Simulation summary

At the RPBE level, the (0001) surface of Mg3Cd (P63/mmc) (5.1 Å film) shows a surface energy per unit area of 0.61 J/m^2. At the DFT (PBEsol) level, the (001) surface of body-centered cubic Ta (6.6 Å film) shows a surface energy per unit area of 3.04 J/m^2. Experimentally, Ta (bcc, Im-3m) has a mean surface energy of 2.9 J/m² (value for 0 K). At the PW91 level, the (0001) surface of MoPb2 (P6_222) (7.6 Å film) (remark: doubtful: it includes the strain energy of another functional's geometry) shows a surface energy per unit area of 0.07 J/m^2. According to DFT (PBE), the (110) surface of half-Heusler ZrNiSn (F-43m) (10.7 Å film) (remark: doubtful: it includes the strain energy of another functional's geometry) has a surface energy per unit area of 1.86 J/m^2. According to SevenNet-l3i5 (machine-learned potential), the (101) surface of CuBi2 (I4/mcm) (6.6 Å film) has a surface energy per unit area of 0.26 J/m^2. At the DFT (PBEsol) level, the (100) surface of HfGeO4 (Cmmm) (6.5 Å film) shows a surface energy per unit area of 0.78 J/m^2. At the DFT (PBEsol) level, the (010) surface of Si4CGe3 (Cm) (5.5 Å film) (remark: doubtful: it includes the strain energy of another functional's geometry) shows a surface energy per unit area of 0.99 J/m^2. According to PET-OMAD-S (machine-learned potential), the (10-10) surface of wurtzite AlP (P6_3mc) (13.4 Å film) has a surface energy per unit area of 0.90 J/m^2. According to DFT (PBEsol), the (10-10) surface of hcp Hf (5.5 Å film) has a surface energy per unit area of 2.06 J/m^2. At the DFT (PBEsol) level, the (110) surface of B2 AuMg (18.4 Å film) shows a surface energy per unit area of 0.97 J/m^2. At the DFT (PBEsol) level, the (010) surface of Hg2ZnTe3 (Imm2) (6.9 Å film) (remark: doubtful: it includes the strain energy of another functional's geometry) shows a surface energy per unit area of 0.21 J/m^2. According to PW91, the (0001) surface of corundum-type In2S3 (11.6 Å film) (remark: doubtful: it includes the strain energy of another functional's geometry) has a surface energy per unit area of 0.11 J/m^2. According to DFT (PBEsol), the (110) surface of Cs2GeF6 (Fm-3m) (9.7 Å film) has a surface energy per unit area of 0.19 J/m^2. According to DFT (PBEsol), the (10-10) surface of NbW2 (P-3m1) (11.7 Å film) has a surface energy per unit area of 3.63 J/m^2. At the DFT-LDA level, the (110) surface of L10 NiPt (5.7 Å film) (remark: doubtful: it includes the strain energy of another functional's geometry) shows a surface energy per unit area of 2.67 J/m^2. According to DFT (PBE), the (11-20) surface of CoNiSi4 (R-3m) (3.7 Å film) (remark: doubtful: it includes the strain energy of another functional's geometry) has a surface energy per unit area of 1.52 J/m^2. At the DFT (PBEsol) level, the (010) surface of ordered Ta0.5Nb0.5P (Pc) (9.4 Å film) shows a surface energy per unit area of 2.62 J/m^2. At the DFT (PBEsol) level, the (010) surface of Ga3P2Sb (Imm2) (18.2 Å film) (remark: doubtful: it includes the strain energy of another functional's geometry) shows a surface energy per unit area of 0.85 J/m^2. According to DFT (PBEsol), the (110) surface of GaP (11.7 Å film) has a surface energy per unit area of 0.87 J/m^2. Experimentally, the (110) surface of GaP (F-43m) has a surface energy of 1.9 J/m² (zinc-blende, (110) face). According to DFT (PBEsol), the (11-20) surface of HfMoN2 (P-6m2) (4.4 Å film) has a surface energy per unit area of 2.59 J/m^2. According to PET-OMat-S (machine-learned potential), the (010) surface of ordered W0.5Mo0.5 (Cmmm) (4.4 Å film) has a surface energy per unit area of 2.85 J/m^2. According to DFT (PBEsol), the (11-20) surface of rhombohedral perovskite BiAlO3 (5.4 Å film) has a surface energy per unit area of 0.76 J/m^2. At the PET-OMat-S (machine-learned potential) level, the (10-10) surface of MoC (P6_3/mmc) (7.5 Å film) shows a surface energy per unit area of 2.15 J/m^2. According to DFT (PBE), the (11-20) surface of K4HgP2 (R-3m) (14.0 Å film) (remark: doubtful: it includes the strain energy of another functional's geometry) has a surface energy per unit area of 0.30 J/m^2. According to DFT (PBEsol), the (110) surface of HfTiGe2Si2 (F222) (8.6 Å film) has a surface energy per unit area of 2.08 J/m^2. At the DFT (PBEsol) level, the (110) surface of delta-HfN (9.5 Å film) shows a surface energy per unit area of 2.99 J/m^2. According to DFT (PBEsol), the (110) surface of LuReNiAl (F-43m) (4.4 Å film) has a surface energy per unit area of 1.28 J/m^2. At the PET-OMAD-S (machine-learned potential) level, the (010) surface of SiGe2N4 (P21/m) (6.0 Å film) shows a surface energy per unit area of 2.24 J/m^2. According to DFT (PBEsol), the (010) surface of In3PAs2 (Imm2) (19.0 Å film) (remark: doubtful: it includes the strain energy of another functional's geometry) has a surface energy per unit area of 0.54 J/m^2. At the DFT (PBEsol) level, the (001) surface of PbF2 (P4_12_12) (6.0 Å film) shows a surface energy per unit area of 0.35 J/m^2. At the SevenNet-l3i5 (machine-learned potential) level, the (010) surface of Hg3Se2Te (Imm2) (6.8 Å film) shows a surface energy per unit area of 0.15 J/m^2. At the WC level, the (001) surface of ordered Hf0.5Ti0.5O2 (P2/c) (10.1 Å film) (remark: doubtful: it includes the strain energy of another functional's geometry) shows a surface energy per unit area of 1.24 J/m^2.